{"formula": "monoclinic iron(III) arsenate", "xc": "HSE06 hybrid DFT", "computed bandgap energy [eV]": 4.15}
{"formula": "Na₂Ni₇O₁₄", "sg": "P1̄", "xc": "r2SCAN+U", "density [g cm⁻³]": 4.23, "decomposition energy (negative if stable) [meV atom⁻¹]": 47}
{"formula": "TaPt8", "sg": "I4/mmm", "xc": "r2SCAN meta-GGA", "density [g cm⁻³]": 20.85, "decomposition energy (negative if stable) [meV atom⁻¹]": -52, "cohesive energy [eV per atom]": 6.38, "density of states at the Fermi level [per eV per atom]": 0.86}
{"formula": "Mn2Pd7Sn3", "sg": "I4/mmm", "case": "(116) surface", "xc": "r2SCAN meta-GGA", "workfunction [eV]": 4.55}
{"formula": "AlFe₂Ho", "sg": "R3̄m", "xc": "r2SCAN meta-GGA", "ΔE_f [eV per atom]": -0.22}
{"formula": "MoZn₃", "sg": "Pm3̄m", "xc": "r2SCAN meta-GGA", "V/N [Å3/atom]": 14.0}
{"formula": "B₄La₅Rh₁₅", "sg": "P4/mmm", "xc": "r2SCAN meta-GGA", "K_0 [GPa]": 170}
{"formula": "beta-K3AlF6", "sg": "I4/m", "xc": "HSE06 hybrid DFT", "computed bandgap energy [eV]": 8.92}
{"formula": "Ge₂Te₃", "sg": "C2", "xc": "r2SCAN meta-GGA", "K_0 [GPa]": 11}
{"formula": "CuRh₂Zn₃", "sg": "Cmmm", "xc": "the RPA on formation and cohesion (on r2SCAN's orbitals)", "cohesive energy in the random-phase approximation [eV per atom]": 3.38, "E_f (RPA) [eV per atom]": -0.399}
{"formula": "FORb", "sg": "I4mm", "xc": "r2SCAN meta-GGA", "ΔE_f [eV per atom]": -1.19}
{"formula": "(130)-oriented AlHo₄S₂ surface", "sg": "Cmcm", "xc": "r2SCAN+rVV10", "workfunction [eV]": 3.32}